First-principles data

Within PBEsol, the band of the symmetric N-H stretch of NH2 bonded to Hf (the lower in wavenumber of 2 such; one mode per cell) at the reacting site after the step N-H* + N-Hf(NH2)3* → (N)2Hf(NH2)2* + NH3 (earlier: HfCl4 binds at N-H and loses Cl as HCl, then NH3 replaces the grafted group's Cl with NH2, releasing HCl (three times)) on NH2/NH-terminated β-Si3N4(0001) (6.0 NH2 nm⁻², 6.0 NH nm⁻²) (cell area 1.5 nm²) (remark: such values missed their lab check in r2SCAN+rVV10; the product may have lower forms) is found to have a harmonic wavenumber of 3378 cm-1.
Within RPBE//rev-vdW-DF2, MoH2Cp2 adsorbed on Mo/Si-terminated tetragonal MoSi2(110) (remark: the same calculation in rev-vdW-DF2 missed its lab check on binding energies) is found to have a harmonic free energy of adsorption at 10 Pa (200 °C) of 0.48 eV, a harmonic free energy of adsorption at 10 Pa (300 °C) of 0.75 eV and a harmonic free energy of adsorption at 10 Pa (400 °C) of 1.02 eV.
Within r2SCAN, Re solute in RhSi in Pnma, no. 62 (rich limits from the elemental reference phases or the onset of spontaneous vacancy formation, neglecting secondary compound phases) (remark: not checked against measurements) is found to have an equilibrium activation energy of diffusion as an interstitial, from its most stable site (Rh-rich) of 3.80 eV and an equilibrium activation energy of diffusion as an interstitial, from its most stable site (Si-rich) of 5.49 eV.
a Si dangling bond (backed by three O) with B in place of the Si near the interface of SiO2 on Si(001) (model 2) (2.6 Å into the amorphous SiO2 from interface 1) was studied in HSE06 (remark: one site in one model; not checked against measurements), where its passivation reaction energy (negative if exothermic) exchanging atoms with α-rhombohedral B and Si (Fermi level at mid-gap of Si) equals -1.58 eV.
A Zn atom (bonded to 4 O; 3.10 Å from the defect) at interstitial H (charge -1; as H on metal; nearest metals Zn at 1.6 Å, Ga at 2.1 Å, Ga at 2.4 Å, Zn at 3.0 Å and Zn at 3.1 Å) in non-crystalline Ga-Zn oxide of metal composition Ga:Zn = 1:1 was studied in r2SCAN (remark: not checked against measurements; a learned potential made the glass; usually not the lowest form at this charge; without the cell's charged background, about 0.2 eV higher per unit of positive charge; with the core hole its sign may differ), where its initial-state Zn 1s binding-energy shift (relative to its element's mean in the defect-free film) equals -0.09 eV and its initial-state Zn 1s binding-energy shift (relative to the same atom without the defect) equals 0.00 eV.
Within r2SCAN+rVV10, the band of the bend of OH bonded to two Zn (the higher in wavenumber of 2 such; one mode per cell) at the reacting site after the step O-H* + O-WF5* → (O)2WF4* + HF (earlier: WF6 binds at O-H and loses F as HF) on OH-terminated amorphous InGaZnO4 (6.9 OH nm⁻²) (cell area 1.2 nm²) (remark: not checked against measurements; one small patch, and a learned potential made the glass; the product may have lower forms) is found to have an infrared intensity (per cell, field normal to the surface) of 8.4 km/mol.
Within r2SCAN+rVV10, the reaction O-H* + Si(OMe)4 → O-Si(OMe)3* + MeOH (first ligand exchange) on SiO2(101) (α-cristobalite, 4.9 single silanols/nm²) (1.63 nm² supercell) is found to have a zero-point correction to the activation barrier (from the adsorbed state) of -0.13 eV, a zero-point correction to the transition-state energy (relative to the separated reactants) of -0.12 eV, a zero-point correction to the adsorption energy before reaction of 0.02 eV and a zero-point correction to the reaction energy (from the separated reactants to the separated products) of -0.03 eV.
Within ωB97M-V/SMD//B3LYP-D4, OH⁻-induced cleavage of the Si-C bond of SiF3-CH2F in water (cluster model of an as-deposited or plasma-treated low-k film) (with 3 extra explicit water molecules and 1 M etchant, via an associative route) (remark: this method missed its lab check; no saddle was found, so a constrained structure stands in for it) is found to have a Gibbs energy of the first transition state relative to the separated reactants (Si-O forms and H transfer, 25 °C) of 32.7 kJ/mol.
Within HSE06, a •In≡P2O dangling bond with an added H, near the Al2O3/InP(001) interface with In termination (0.3 Å into InP from its cation-terminated (001) underside, which forms interface 2 with Al2O3) (remark: one site in one model; the defect moves or rebonds away from this site; a lower structure may be missing; a form with H as a separate proton is probably lower; not checked against measurements) is found to have a binding energy (positive if bound) relative to interstitial H 9.1 Å into the InP (Fermi level at the VBM of InP) of -1.09 eV.
Within HSE06, the magnesium-vacancy pair (Mg_Hf–Va_O) in monoclinic HfO2 (at the O site with 3 Hf neighbors (average distance 2.08 Å), spin moment 1 μB in the -1 charge state and 0 μB in the -2 charge state, with the -2 charge state in a metastable structure) (remark: such values missed their lab check) is found to have a relaxation energy (charge -1, from the geometry of charge -2) of 1.05 eV, a Huang Rhys factor (charge -1, from the geometry of charge -2) of 31, an effective phonon energy (charge -1, along the -1/-2 configuration coordinate) of 28 meV, a relaxation energy (charge -2, from the geometry of charge -1) of 0.93 eV, a Huang Rhys factor (charge -2, from the geometry of charge -1) of 28 and an effective phonon energy (charge -2, along the -1/-2 configuration coordinate) of 26 meV.
The molybdenum interstitial in MgZnO2 in Pmc2_1, no. 26 (ordered alloy) was studied in DD-RSH-CAM (remark: a lower state may be missing; less sure for a partly filled d or f shell; the host's gap may be too wide; this method missed its lab check), where its transition level above valence band (+3/+2) equals 3.77 eV and its transition level below conduction band (+3/+2) equals 1.96 eV.
the reaction Ni(tmeda)Cl2* + Al(CH3)3* → Ni(tmeda)Cl* + Al(CH3)3Cl* on Al-terminated Ni2Al3(10-11) (tmeda: tetramethylethylenediamine) was studied in rev-vdW-DF2 (remark: this method puts whole depositions too far uphill), where its reaction energy (each species adsorbed separately) equals -0.29 eV.
Within RPBE on r2SCAN geometries, Na-for-Ti substitution in amorphous Ti47N33O20 (site average) (remark: not checked against measurements; a learned potential made the glass) is found to have a substitution energy (against bulk Na and bulk Ti) of 2.44 eV.
Within r2SCAN+rVV10 with HSE06 band edges, the aluminum interstitial in rhombohedral Bi2Se3 (chemical potentials referenced to the elemental phases) (remark: a lower state may be missing; not checked against measurements) is found to have a formation energy with Fermi level in mid gap of -1.37 eV and a most stable charge with Fermi level in mid gap of 3 e.
Within G0W0@ωB97X-D3(BJ)//ωB97X-D3(BJ), gaseous BCl2(OH2) (name: aquadichloroboron) (remark: not checked against measurements) is found to have a binding energy of occupied level 13 (counted from the highest, with levels of like energy grouped) of 25.6 eV and a binding energy of occupied level 14 (counted from the highest, with levels of like energy grouped) of 35.7 eV.
Within r2SCAN+rVV10, SiHCl3 adsorbed on fluorinated rutile TiO2(110) with 5.2 terminal and 5.2 bridging F per nm² (0.87 intact molecules per nm²) (remark: not checked against measurements; depends on the slab's thickness; the surface is metastable, as it has a lower form; at best metastable, as a reacted form is lower in r2SCAN+rVV10) is found to have an adsorption energy (negative if bound) of -0.37 eV.